Calculated properties

1. Nb2WMoSi8 (space group Cmm2), neutral H interstitial, 36-atom cell, from the pure elements: r2SCAN meta-GGA formation energy 0.49 eV
2. In4Ga2N5As (space group P1), neutral Ga interstitial, 24-atom cell, from the pure elements: MACE-MPA-0 (machine-learned potential) (remark: doubtful: a label or description may not fit the structure that was computed) formation energy 2.36 eV
3. KAlC2O6 (space group R-3), neutral O_{i} center, supercell size: 40 atoms, reference: pure elements: MACE-MPA-0+D3(BJ) (machine-learned potential) formation energy 2.00 eV
4. Cu8Sb (space group I4/mmm), neutral B_{i} center, 27-atom supercell, Cu-rich conditions: r2SCAN+SOC (remark: doubtful: it includes the strain energy of another functional's geometry) formation energy 1.57 eV
5. AuAg2Sn (space group P4/mmm), neutral Ag_{Au} center, supercell size: 32 atoms, reference: pure elements: r2SCAN meta-GGA formation energy 0.20 eV
6. Mn2CoSb (space group F-43m), neutral Sb_{Co} center, supercell size: 32 atoms, reference: pure elements: DFT (PBEsol) (remark: doubtful) formation energy 4.21 eV
7. Sr5Zn6 (space group Cmmm), neutral Zn vacancy (site 2 of 3), 33-atom cell, Sr-rich: MS1 (remark: doubtful: it includes the strain energy of another functional's geometry) formation energy 0.34 eV
8. Ge10Si5C (space group P1), neutral Ge vacancy (site 4 of 10), 32-atom cell, from the pure elements: DFT (PBEsol) (remark: doubtful: it relaxed to a cell whose proportions differ from the given one's by over 8%) formation energy 2.09 eV
9. GaAl3P2As2 (space group R3m), neutral P_{Al} center (next to 3 As and 1 P), supercell size: 32 atoms, reference: pure elements: DFT (PBEsol) formation energy 2.48 eV
10. K2NbCl6 (space group P-3m1), neutral Nb_{i} center, supercell size: 27 atoms, reference: pure elements: DFT-LDA (remark: doubtful: it includes the strain energy of another functional's geometry) formation energy -0.23 eV
11. Pb3SnS4 (space group P21/m), neutral V_{S} center (next to 5 Pb and 1 Sn), supercell size: 32 atoms, reference: pure elements: HSE06 hybrid DFT formation energy 2.09 eV
12. Sn3Ge3Se5Te (space group P1), neutral V_{Sn} center (next to 5 Se and 1 Te), supercell size: 36 atoms, reference: pure elements: r2SCAN meta-GGA formation energy 0.77 eV
13. Sn7Ge9 (space group P3m1), neutral V_{Sn} center (site 7 of 7), 48-atom supercell, Ge-rich conditions: DFT (PBEsol) (remark: doubtful) formation energy 1.64 eV
14. FeNi5B6 (space group Amm2), neutral Fe_{Ni} center (site 2 of 3), supercell size: 36 atoms, reference: pure elements: SevenNet-l3i5 (machine-learned potential) formation energy -0.08 eV
15. Rh3Ni2 (space group I4/mmm), neutral Ni_{Rh} center (next to 8 Ni and 4 Rh), 25-atom supercell, Ni-rich conditions: MACE-MPA-0 (machine-learned potential) formation energy 0.11 eV
16. Ag4Al3 (space group R3), neutral Al vacancy, 28-atom cell, Ag-rich: HSE06 hybrid DFT (remark: doubtful: it includes the strain energy of another functional's geometry) formation energy 0.21 eV